Calculated properties

compound; theory; remark; heat of reaction at 298 K (ΔH) [eV]
MoCl4(g) → Mo(s) + 2 Cl2(g); ωB97M-V with measured sublimation enthalpies; this method missed its lab check; 3.29
the reaction Ru(CH2CHCHCH2)(CO)3(g) + 1/3 (CH3)3CNH2(g) → Ru(s) + CH2CHCHCH2(g) + 5/6 CH3CCH(g) + 3/2 CO2(g) + 1/3 HCN(g); CCSD(T) with measured sublimation enthalpies; -; 1.71